Computed values

compound; space group; method; calculated band gap [eV]
AlAsInP; P-4m2; HSE; 1.95
S3SeZn4; I4/mmm; GGA-PBEsol; 0.00